First-principles data

compound  space group  case  theory  remark  result  measured
trigonal AlGaP2  P3m1, no. 156  -  GGA-PBEsol  -  directional harmonic mean hole mass ⟨1/m_h*⟩⁻¹ 0.323 m_0  -
triclinic HfZrS4  P1, no. 1  -  rev-vdW-DF2  doubtful: it relaxed to a cell whose proportions differ from the given one's by over 8%  formation energy per atom -1.72 eV atom⁻¹  -
PbSbO3  Pm-3m  -  GGA-PBE  -  cell parameter a 4.224 angstrom; density ρ 8.305 g/cc; avg. NN distance r_NN 2.287 angstrom  -
cubic TiCoMoAl  F-43m, no. 216  -  LDA (VWN)  -  magnetization M 0.58 μB/atom  -
In2Ge2O7  Fd-3m  +1.2% uniaxial strain along [111]  PBE+D3  -  theoretical minimum direct band gap 1.103 eV  unstrained In2Ge2O7 (C2/m): band gap 4.43 eV
hexagonal TiAl  P-6m2, no. 187  -2% biaxial strain in the (0001) plane  MACE-MPA-0 (machine-learned potential)  without LO-TO splitting  highest phonon wavenumber at q = 0 (without LO–TO splitting) 226 cm^-1  -
orthorhombic MnCuPd2  Pmmm, no. 47  -  GGA-PBE  not the ground state  density of electronic states g(E) within roughly 0.2 eV on either side of the Fermi level 0.385 states/eV per atom; mean carrier speed at the Fermi energy 5.082 10⁵ m/s; spin polarisation near the Fermi level -14.68 %; maximum local spin moment 3.870 μ_B  -
monoclinic SbBr3  C2/m, no. 12  -1.6% uniaxial strain along [100]  PBE+D3(BJ)  -  maximum first-shell Sb–neighbour separation r_max 2.832 angstrom; mean lateral strain ε_lat 0.447 %  -